crystal & space group & system & functional & remark & result \\
\hline
rhombohedral BiSbTe$_{3}$ & No. 160 & - & PBEsol+D3(BJ) & doubtful: it includes the strain energy of another functional's geometry & energy of formation -0.17 eV per atom \\
In2AlNSb2 & P3m1 & neutral Al vacancy, 24-atom cell & PBE & - & density of states within about 0.4 eV of the Fermi level 0.323 states/eV per atom \\